Calculated properties

compound & space group & case & method & remark & result \\
\hline
Sc$_2$PtGa intermetallic & P4/mmm, No. 123 & - & r2SCAN & - & volume 18 Å³ per atom \\
Na4AlGa3O8 & P1 & on the lattice of Cu4AlGa3O8 & evGW0@PBEsol & - & computed band gap 6.4 eV \\
Nd$_2$MnReSn$_2$ intermetallic & P$\bar{4}$m2, No. 115 & under 4.5 GPa & MACE-MPA-0 (machine-learned potential) & doubtful: it relaxed to a cell whose proportions differ from the given one's by over 8% & volume 23 Å³ per atom \\
γ-MoC & - & -1% strain applied along the [1$\bar{1}$00] axis & PBEsol & - & volume 10 Å³ per atom \\
ScTiNi$_4$Al$_2$ intermetallic & P$\bar{6}$m2, No. 187 & - & SevenNet-l3i5 (machine-learned potential) & - & energy of formation -0.6 eV per atom \\
BaSi$_7$P$_{10}$ & P1, No. 1 & - & SCAN & - & hole mass (harmonic mean over directions) 1.240 m_e \\
ordered Ba$_{0.5}$Ca$_{0.5}$SnO$_3$ & P4/mmm, No. 123 & - & HSE06 & - & energy of formation -2.2 eV per atom \\
RbBaCl3 & P4/mbm & - & PET-OMAD-S (machine-learned potential) & - & elastic constant C44 7.29 GPa; Poisson's ratio (Hill average) 0.338 \\
Co3Zn4 & R-3m & - & LDA & - & net moment 0.5 μB per atom \\
ordered InP$_{0.25}$As$_{0.5}$Sb$_{0.25}$ & I$\bar{4}$, No. 82 & - & r2SCAN50 & - & computed band gap 2.4 eV \\
TiSHCl & R3m, No. 160 & +1.6% equibiaxial strain in (0001) & LDA & - & computed smallest direct gap 1.238 eV \\
rhombohedral LiBrI6 & R-3m & - & HSE06 & doubtful: it includes the strain energy of another functional's geometry & energy of formation -0.4 eV per atom \\
Y$_2$NbVO$_8$ (yttrium niobium vanadium oxide) & I$\bar{4}$m2, No. 119 & biaxially strained by +1% in the (110) plane, cell otherwise fixed & r2SCAN & - & energy relative to the unstrained cell 2.373 meV/atom; mean in-plane stress, positive in tension 3.076 GPa \\
InAuSb & F-43m & - & HSE06 & - & computed band gap 0.0 eV \\
BaMg$_2$O$_3$ (barium magnesium oxide) & Immm, No. 71 & - & MACE-MPA-0 (machine-learned potential) & - & energy of formation -2.7 eV per atom \\
TiSn$_2$Pt$_2$Se$_{10}$ (titanium tin platinum selenide) & P3m1, No. 156 & +1.2% strain applied along the [1$\bar{1}$00] axis & vdW-DF2 & doubtful: the cells may differ in a second way, such as a distortion that only some of them made, so their differences needn't come from the stated change & energy relative to the unstrained cell 0.038 meV/atom; uniaxial stress, positive in tension 0.789 GPa \\
Ge$_2$SiN$_4$ & I$\bar{4}$2d, No. 122 & +1% strain applied along the [001] axis & PBEsol & - & median energy of the optical transitions 8.417 eV; energy relative to the unstrained cell 0.593 meV/atom; uniaxial stress, positive in tension 1.845 GPa \\
CsAs$_4$N$_3$O$_6$ & P6/mmm, No. 191 & applied [1$\bar{1}$00]–[11$\bar{2}$0] shear of +1.8% & GAM & doubtful & hole mass (harmonic mean over directions) 2.924 m_e \\
FeCoMn intermetallic & Pnma, No. 62 & - & r2SCAN & - & volume 10 Å³ per atom \\
Sr$_2$ZrPbO$_6$ (strontium zirconium lead oxide) & I4/m, No. 87 & - & TM & doubtful & hole mass (harmonic mean over directions) 1.490 m_e \\
PtNi$_7$B$_4$ (platinum nickel boride) & Cmm2, No. 35 & - & PBEsol & - & elastic Debye temperature 487.4 K \\
SbInO$_3$ & Cm, No. 8 & - & HSE06 & - & volume 16 Å³ per atom \\
Ti$_2$CoPd$_2$Si$_4$ (titanium cobalt palladium silicide) & P$\bar{3}$m1, No. 164 & +1.6% strain applied along the [11$\bar{2}$0] axis & HISS & - & computed band gap 0.0 eV \\
Zr$_2$CoSi$_2$ (zirconium cobalt silicide) & C2/m, No. 12 & +1.5% strain applied along the [001] axis & r2SCAN & - & density of states within about 0.2 eV of the Fermi level 0.673 states/eV per atom; energy relative to the unstrained cell 2.715 meV/atom; uniaxial stress, positive in tension 3.674 GPa \\